Calculated properties

1. O_i in amorphous InGaZnO4 with a low mass density of 5.53 g/cm³, averaged over sites: HSE06 (remark: a learned potential made the glass; not checked against measurements; it may sooner change its charge at most sites; a lower hop is often missed) lowest single-hop barrier (charge 0, the O-O bond passes to another pair of O) 1.55 eV
2. O interstitial in amorphous Ga-Zn-O (Ga:Zn = 1:1), averaged over sites: HSE06 (relaxed in HSE06) (remark: a learned potential made the glass; not checked against measurements; a lower hop is often missed) lowest single-hop barrier (charge -2, the spare oxide ion moves on) 0.85 eV
3. interstitial hydrogen in amorphous indium gallium magnesium oxide (In:Ga:Mg = 1:1:1), averaged over sites: r2SCAN (remark: a learned potential made the glass; not checked against measurements; in r2SCAN it would probably ionise first at some sites) lowest single-jump barrier, M–H → M′–H, charge -1 0.84 eV
4. H interstitial in amorphous In-Sn-O (In:Sn = 9:1), averaged over sites: r2SCAN (remark: a learned potential made the glass; not checked against measurements) lowest single-hop barrier for proton transfer to another O, charge +1 0.57 eV